Computed values

Task: estimate the HISS result for orthorhombic CaAg2SiSe4 in I222.
Answer: theoretical band gap 1.34 eV

Task: estimate the HSE06 result for a thin (001)-oriented layer of InVO4 (about 7 Å thick).
Answer: electron affinity 4.43 eV

Task: estimate the HSE12s result for a (001) slab of pyrite-type SnN2 (12.7 Å film).
Answer: ionization potential 4.52 eV

Q: What does PBEsol give for the Si_O defect (6-fold site) in A-type La2O3 (1 in 18)?
A: The net spin moment of the cell is 2 μB and the largest spin moment on one atom is 0.454 μB.

Q: What does PBEsol give for NbPtGe in P-6m2 (remark: without LO-TO splitting)?
A: The top optical phonon is 246 cm⁻¹.

Task: estimate the GAM result for the V_Te⁰ defect (site 7 of 9) in a sheet of Hf4ZrSTe9 (30-atom cell).
Answer: theoretical gap between filled and empty levels 0.000 eV

Task: estimate the PBEsol result for a (001) slab of tetragonal ZrFe4Si2 in P42/mnm (3.7 Å film).
Answer: surface energy 2.72 J/m²

Task: estimate the HISS result for hexagonal Ba3RuN3 in P63/m.
Answer: theoretical band gap 0.00 eV

Task: estimate the r2SCAN result for CaMgIn in Pnma.
Answer: volume 27.5 Å³ per atom

Q: What does HSE06 give for a (110) slab of tetragonal Ta3Mo2Fe in P4/mmm (8.9 Å film)?
A: The work function is 4.78 eV.

Task: estimate the PBEsol result for the Ga_Cu⁰ defect in cubic TaRhCuGa in F-43m (32-atom cell) (remark: doubtful).
Answer: net spin moment of the cell 0.319 μB and largest spin moment on one atom 0.037 μB

Task: estimate the PBEsol result for monoclinic Na3LiRu4O8 in C2/m.
Answer: volume 9.4 Å³ per atom

Task: estimate the r2SCAN+rVV10 result for a (001) slab of tetragonal Ta2Mn in I4/mmm (4.8 Å film).
Answer: surface energy 3.58 J/m²

Q: What does HSE06 give for the Zr_Mg defect in AlB2-type MgB2 in P6/mmm (1 in 24)?
A: The density of states within about 0.4 eV of the Fermi level is 0.175 states/eV per atom.

Q: What does HSEsol give for the (001) surface of Pd8Ga2Ge in Immm (11.4 Å film) (remark: doubtful: it includes the strain energy of another functional's geometry)?
A: The surface energy is 1.68 J/m².

Q: What does r2SCAN give for the Ir_Al defect in tetragonal Al in I4/mmm (3.12% Ir)?
A: The density of states within about 0.4 eV of the Fermi level is 0.361 states/eV per atom.

Q: What does SevenNet-0 (machine-learned potential) give for a (001) slab of monoclinic Fe3Co2Ni7 in C2 (6.0 Å film)?
A: The surface energy is 1.82 J/m².

Q: What does r2SCAN give for the V_Y⁰ defect (next to 3 Te) in orthorhombic Y7Au2Te2 in Imm2 (33-atom cell)?
A: The density of states within about 0.4 eV of the Fermi level is 0.901 states/eV per atom.

Task: estimate the r2SCAN result for Al substituting for In (site 3 of 3) in In6GaN7 in I-4m2 (8.33% Al).
Answer: lattice constant a 3.445 Å, lattice constant c 34.25 Å, mean distance from the doped site to its 4 nearest neighbours 1.913 Å and change in volume per atom -2.869 %

Q: What does r2SCAN give for a (010) slab of double perovskite La2ZnIrO6 (5.7 Å film)?
A: The ionization potential is 4.79 eV.

Task: estimate the PBEsol result for trigonal BaMgAu2Zn2 in P-3m1.
Answer: energy of formation -0.50 eV per atom

Q: What does HSE06 give for the (100) surface of La3PtTe2 in I4/mmm (8.9 Å film) (remark: doubtful: it includes the strain energy of another functional's geometry)?
A: The surface energy is 0.77 J/m².

Q: What does PBEsol give for a neutral Ni vacancy in UNi4Sn in F-43m (24-atom cell)?
A: The mean outward shift of the defect site's first shell of neighbours is -0.068 Å and the largest shift of a host atom is 0.138 Å.

Q: What does PBEsol give for the Al_Ta⁰ defect in cubic LiTaCoAl in F-43m (32-atom cell) (remark: doubtful: the moment doesn't fit the electron count, so bands are partly filled on this k-mesh)?
A: The theoretical widest gap near the Fermi level is 1.037 eV and the theoretical gap between filled and empty levels is 0.000 eV.